Calculated properties

r2SCAN+rVV10 run on rhombohedral RhTe6Br3 [R-3c] finished: magnetic moment = 0.00 μB/atom
DFT (r2SCAN) run on orthorhombic LiRhTl2 [Cmcm] finished: magnetic moment = 0.00 μB/atom